Computed values

DFT-HSE06 predicts that As<sub>2</sub>CsO<sub>8</sub>Ru (#147) has a computed least direct gap of 2.36 eV.
DFT-HSE06 predicts that K<sub>3</sub>La<sub>2</sub>ScSe<sub>6</sub> (potassium lanthanum scandium selenide) (#12) has a computed least direct gap of 3.09 eV, a computed band gap with spin-orbit coupling of 2.61 eV and a computed least direct gap with spin-orbit coupling of 3.07 eV.
DFT-HSE06 gives CsF8K2U (#139) a computed least direct gap of 3.41 eV.
DFT-HSE06 gives AgAsO<sub>5</sub>Zr (#15) a computed least direct gap of 3.85 eV and a computed band gap with spin-orbit coupling of 3.80 eV.
DFT-HSE06 gives YbMn2O5 (Pbam) a computed least direct gap of 3.05 eV.
DFT-r2SCAN gives ordered Ba<sub>1.5</sub>Ca<sub>0.5</sub>TcN<sub>3</sub> (#164) a computed least direct gap of 1.29 eV.
DFT-HSE06 gives TlCuGaF<sub>6</sub> (thallium copper gallium fluoride) (#5) a computed least direct gap of 4.15 eV and a computed band gap with spin-orbit coupling of 4.11 eV.
DFT-HSE06 gives BrGdTe (#59) a computed least direct gap of 2.21 eV and a computed band gap with spin-orbit coupling of 1.93 eV.
GW (G₀W₀@r2SCAN) gives LiV3O8 (P21/m) a computed least direct gap of 3.39 eV, a quasiparticle weight at valence top of 0.71 and a quasiparticle weight at conduction bottom of 0.71.
r2SCAN+U gives NiO<sub>6</sub>SbV (#163) a computed least direct gap of 1.62 eV and a computed band gap with spin-orbit coupling of 1.62 eV.
DFT-HSE06 predicts that BaIO<sub>6</sub>Pd (#5) has a computed least direct gap of 2.46 eV.
DFT-HSE06 gives CaO<sub>12</sub>P<sub>4</sub>V (#15) a computed least direct gap of 3.95 eV.
DFT-HSE06 gives LiTlCa<sub>2</sub>Cl<sub>6</sub> (lithium thallium calcium chloride) (#146) a computed least direct gap of 5.20 eV, a computed band gap with spin-orbit coupling of 4.95 eV and a computed least direct gap with spin-orbit coupling of 4.95 eV.
DFT-HSE06 gives K<sub>2</sub>HoScTe<sub>4</sub> (potassium holmium scandium telluride) (#10) (remark: 4f levels left out) a computed least direct gap of 1.70 eV, a computed band gap with spin-orbit coupling of 1.41 eV and a computed least direct gap with spin-orbit coupling of 1.41 eV.
DFT-HSE06 predicts that Rb2LiSb (Cmcm) has a computed least direct gap of 1.56 eV, a computed band gap with spin-orbit coupling of 1.33 eV and a computed least direct gap with spin-orbit coupling of 1.45 eV.
DFT-HSE06 predicts that C<sub>7</sub>H<sub>5</sub>ClN<sub>2</sub>O<sub>2</sub> (#2) has a computed least direct gap of 3.33 eV and a computed band gap with spin-orbit coupling of 3.07 eV.